gaseous Ni(tBu-dad)2, from the crystal with space group P21/c; r2SCAN on an unrelaxed geometry taken from a crystal; energy of S = 1 above S = 0: 53 kJ mol⁻¹
gaseous Os(tmeda)(acac)2, from the P$\bar{1}$ crystal, 2 f.u. per primitive cell, hypothetical, assumed isostructural with the Ru analogue; r2SCAN on an unrelaxed geometry taken from a crystal; energy of S = 1 above S = 0: 146 kJ mol⁻¹
gaseous Co2(C11H28Si4)(CO)6 (C11H28Si4 has SMILES C#C[Si]([Si](C)(C)C)([Si](C)(C)C)[Si](C)(C)C), from the crystal with space group Pbca, 8 formula units per primitive cell; r2SCAN on an unrelaxed geometry taken from a crystal; energy of S = 1 above S = 0: 143 kJ mol⁻¹; energy of S = 2 above S = 0: 437 kJ mol⁻¹; energy of S = 3 above S = 0: 757 kJ mol⁻¹; energy of S = 4 above S = 0: 1113 kJ mol⁻¹; energy of S = 5 above S = 0: 1469 kJ mol⁻¹
gaseous Pd(C11H11N2)(hfac) (C11H11N2 has SMILES Cc1cc(C)c(-c2ccccn2)[n-]1), from the crystal with space group P21/c, Z = 4 per primitive cell, ordered model of the disordered structure; r2SCAN on an unrelaxed geometry taken from a crystal; energy of S = 1 above S = 0: 196 kJ mol⁻¹